First-principles data

crystal	symmetry	case	theory	remark	surface energy [J/m²]	measured
SrPdO3	Pnma	(011) surface	r2SCAN+rVV10	may be polar	1.67	-
(02-21)-oriented magnesium aluminate surface	R-3	-	DFT (r2SCAN)	-	1.74	MgAl2O4 (spinel, Fd-3m): mean surface energy 1.8 J/m² (surface enthalpy, average over faces, derived indirectly, oxide melt solution calorimetry)